Simulation summary

Pr₇InNb₈O₃₂ (C2) was studied in r2SCAN (remark: 4f moments left out), where its magnetization M equals 0.00 Bohr magnetons per atom.

β-Bi₂Ti₄O₁₁ was studied in HSE06, where its magnetization M equals 0.00 Bohr magnetons per atom.

BiTeI (P3m1) was studied in HSE06+D3, where its magnetization M equals 0.00 Bohr magnetons per atom.

ZnGeF₆ (R3̄) was studied in r2SCAN, where its magnetization M equals 0.00 Bohr magnetons per atom.

Cr₃AlC₂ MAX phase (P6₃/mmc) was studied in PBEsol, where its magnetization M equals 0.20 Bohr magnetons per atom.

Within r2SCAN, Pd2CdSi (Cmcm) is found to have a magnetization M of 0.00 Bohr magnetons per atom.

Within r2SCAN+rVV10, Cs₄MgF₆ (R3̄c) is found to have a magnetization M of 0.00 Bohr magnetons per atom.

Within r2SCAN+rVV10, Nb₂O₂(Se₂O₅)(SeO₃)₂ (Pc) is found to have a magnetization M of 0.00 Bohr magnetons per atom.

B1 PbTe was studied in HSE06, where its magnetization M equals 0.00 Bohr magnetons per atom.

Within r2SCAN, BaCaSn₂ (Amm2) is found to have a magnetization M of 0.00 Bohr magnetons per atom.

K2TiO3 (Cmcm) was studied in HSE06, where its magnetization M equals 0.00 Bohr magnetons per atom.

CrZn15Ge16P32 (I-4) was studied in HSE06 (remark: the magnetic order is undecided), where its magnetization M equals 0.06 Bohr magnetons per atom.

NaGd₂CuS₄ (Cmcm) was studied in r2SCAN, where its magnetization M equals 0.00 Bohr magnetons per atom.

Within r2SCAN, Eu₃Ti₂O₅ (Immm) (remark: the magnetic order is undecided) is found to have a magnetization M of 0.00 Bohr magnetons per atom.

Within HSE06, MgCdSeS (Pca2₁) is found to have a magnetization M of 0.00 Bohr magnetons per atom.

Within r2SCAN+U, W₁₇O₄₇ (P2/m) (remark: the magnetic order is undecided) is found to have a magnetization M of 0.03 Bohr magnetons per atom.

In₃₂IrS₃₁ (Cm) was studied in r2SCAN, where its magnetization M equals 0.00 Bohr magnetons per atom.

CsFe₂S₃ (Cmcm) was studied in r2SCAN, where its magnetization M equals 0.00 Bohr magnetons per atom.

LaAuGe (P6₃mc) was studied in r2SCAN, where its magnetization M equals 0.00 Bohr magnetons per atom.

Ti2NbTl (Cmcm) was studied in r2SCAN, where its magnetization M equals 0.00 Bohr magnetons per atom.

Within r2SCAN, CoPt₇ (Fm3̄m) is found to have a magnetization M of 0.57 Bohr magnetons per atom.

Ag8Hg8MnSb7Se16 (P1) was studied in r2SCAN+rVV10, where its magnetization M equals 0.00 Bohr magnetons per atom.

Bi₃GeSe₆ (Cmc2₁) was studied in r2SCAN+rVV10, where its magnetization M equals 0.00 Bohr magnetons per atom.

Within r2SCAN, Tl₂HfF₆ (P3̄m1) is found to have a magnetization M of 0.00 Bohr magnetons per atom.

NbMo₂Si₆ (I4/mmm) was studied in r2SCAN, where its magnetization M equals 0.00 Bohr magnetons per atom.

Within r2SCAN+U, Ba5SrLa2Fe4O15 (Cc) (remark: the magnetic order is undecided) is found to have a magnetization M of 0.37 Bohr magnetons per atom.

Sc₅Hf₅Ge₆ (Amm2) was studied in r2SCAN, where its magnetization M equals 0.00 Bohr magnetons per atom.

Ca₂LaIr (Pnma) was studied in r2SCAN+rVV10, where its magnetization M equals 0.00 Bohr magnetons per atom.

PrAgSb₂ (P4/nmm) was studied in r2SCAN+rVV10 (remark: 4f moments left out), where its magnetization M equals 0.00 Bohr magnetons per atom.

Within r2SCANh, alpha-Ga4GeO8 (C2/m) is found to have a magnetization M of 0.00 Bohr magnetons per atom.

Ba₆Pt (Pnma) was studied in r2SCAN, where its magnetization M equals 0.00 Bohr magnetons per atom.

BiSbTeSe₂ (R3m) was studied in rev-vdW-DF2, where its magnetization M equals 0.00 Bohr magnetons per atom.